formula  symmetry  system  functional  E_strain [meV/atom]  average in-plane stress (tensile positive) [GPa]
C3Si  P-4m2, tetragonal  -1% biaxial strain parallel to (001)  PET-OMAD-S (machine-learned potential)  2.904  -6.004
TiNb3Al2C2  P-3m1  +1% biaxial strain in the (0001) plane  PET-OMAD-S (machine-learned potential)  2.566  2.841
SnZrO3  R3m, rhombohedral  +1% biaxial strain parallel to (0001)  PBE+D3(BJ)-ATM  2.406  2.599
InAlPSb  R3m, rhombohedral  -2% biaxial strain parallel to (0001)  DFT (PBEsol)  8.808  -2.651